First-principles data

crystal	symmetry	functional	calculated band-gap energy [eV]
La8Co3Ru	Cm, no. 8	DFT-r2SCAN	0.00
Ni3Pd3Se8	R-3m, no. 166	DFT-HSE06	0.00